AlGa$_2$As$_3$ in Imm2, +4.5% biaxial strain in the (001) plane, other dimensions held by PBEsol → softest optical mode frequency at q = 0 (negative if unstable) 78.99 cm⁻¹
SnRb$_2$O$_2$ in P2$_1$2$_1$2$_1$, -1.5% biaxial strain in the (001) plane by PBE (remark: without LO-TO splitting) → ω$_{max}$(Γ) 572 cm⁻¹